1. Gd3InO6 [Cmc21], neutral In-on-Gd antisite (site 1 of 2), 40-atom cell, from the pure elements: HSE06 (remark: doubtful: it includes the strain energy of another functional's geometry) defect formation enthalpy ΔHf 5.71 eV
2. Cs₂MoF₅ [#123], neutral interstitial Cs, 32-atom cell, from the pure elements: r2SCAN defect formation enthalpy ΔHf 0.68 eV
3. Y₂Sc₄InN₇ [#12], neutral antisite Y on the Sc sublattice (site 2 of 2), 42-atom cell, from the pure elements: r2SCAN+rVV10 defect formation enthalpy ΔHf 0.54 eV
4. Sr₂GaAl₇ [#115], neutral Al vacancy defect (site 4 of 5), 40-atom cell, from the pure elements: PET-OMat-S (machine-learned potential) defect formation enthalpy ΔHf 1.14 eV